We ran DFT-r2SCAN on BaZnSn [P63/mmc] and found that its lightness (L*) is 67, its color coordinate a* is 12, its CIE b* is -5 and its C*ab is 13.

We ran DFT-r2SCAN on TaW2MnB4 [Pmm2] and found that its lightness (L*) is 77, its color coordinate a* is 1, its CIE b* is 4 and its C*ab is 4.

We ran DFT-r2SCAN on Sr2Cu4Sb3As [P-4m2] and found that its lightness (L*) is 66, its color coordinate a* is -1, its CIE b* is -11 and its C*ab is 11.

When LaPd2Zn10 [Fmmm] is calculated with DFT-r2SCAN, the lightness (L*) is 84, the color coordinate a* is 0.00, the CIE b* is 1 and the C*ab is 1.

We ran DFT-r2SCAN on CaCu2In9 [I41/amd] and found that its lightness (L*) is 92, its color coordinate a* is 0.00, its CIE b* is 0.00 and its C*ab is 0.00.

We ran DFT-r2SCAN on LaYAuZn [P4mm] and found that its lightness (L*) is 78, its color coordinate a* is 3, its CIE b* is -3 and its C*ab is 4.

When Ba2IrNSe [P4/mmm] is calculated with r2SCAN+rVV10, the lightness (L*) is 69, the color coordinate a* is -2, the CIE b* is 19 and the C*ab is 19.

When TiMnB [P-62m] is calculated with DFT-r2SCAN, the lightness (L*) is 76, the color coordinate a* is 6, the CIE b* is 0.00 and the C*ab is 6.

When Mg2Pt3In [P-3m1] is calculated with DFT-r2SCAN, the lightness (L*) is 80, the color coordinate a* is 6, the CIE b* is 1 and the C*ab is 6.

When Sr2PtZn2 [C2/m] is calculated with DFT-r2SCAN, the lightness (L*) is 78, the color coordinate a* is 2, the CIE b* is 7 and the C*ab is 7.

When HfZrBiAs [P63mc] is calculated with DFT-r2SCAN, the lightness (L*) is 73, the color coordinate a* is 3, the CIE b* is -4 and the C*ab is 5.

When HfPd5Al [P4/mmm] is calculated with DFT-r2SCAN, the lightness (L*) is 81, the color coordinate a* is -1, the CIE b* is -4 and the C*ab is 4.

We ran DFT-r2SCAN on Y2Ru3Al [R-3m] and found that its lightness (L*) is 81, its color coordinate a* is 0.00, its CIE b* is 2 and its C*ab is 2.

When ordered Mg1.5Zn0.5Rh [Cmmm] is calculated with DFT-r2SCAN, the lightness (L*) is 81, the color coordinate a* is 2, the CIE b* is 8 and the C*ab is 8.

We ran DFT-r2SCAN on PrPt5 [P6/mmm] and found that its lightness (L*) is 85, its color coordinate a* is -3, its CIE b* is 5 and its C*ab is 6.

We ran DFT-r2SCAN on ScPd4Sn [C2/m] and found that its lightness (L*) is 73, its color coordinate a* is 4, its CIE b* is -1 and its C*ab is 4.

When Ca2NiAl4Sn2 [I4/mmm] is calculated with DFT-r2SCAN, the lightness (L*) is 79, the color coordinate a* is -4, the CIE b* is 0.00 and the C*ab is 4.

We ran r2SCAN+rVV10 on Y6AuTe3Se2 [C2/m] and found that its lightness (L*) is 62, its color coordinate a* is 4, its CIE b* is 11 and its C*ab is 12.

We ran DFT-r2SCAN on Ba2SrAu2 [P4/mbm] and found that its lightness (L*) is 85, its color coordinate a* is -3, its CIE b* is 8 and its C*ab is 9.

We ran DFT-r2SCAN on Ba2Ir2Sn [C2/c] and found that its lightness (L*) is 75, its color coordinate a* is 0.00, its CIE b* is 3 and its C*ab is 3.

When Ni3SiB [C2/m] is calculated with DFT-r2SCAN, the lightness (L*) is 77, the color coordinate a* is 1, the CIE b* is 5 and the C*ab is 5.

When Sr3Ni4As4 [Immm] is calculated with DFT-r2SCAN, the lightness (L*) is 72, the color coordinate a* is -8, the CIE b* is 8 and the C*ab is 11.

When MgRu5Si4 [P4/mmm] is calculated with DFT-r2SCAN, the lightness (L*) is 68, the color coordinate a* is -1, the CIE b* is -3 and the C*ab is 3.

When Y2NiPdGa4 [Amm2] is calculated with DFT-r2SCAN, the lightness (L*) is 77, the color coordinate a* is 1, the CIE b* is 5 and the C*ab is 5.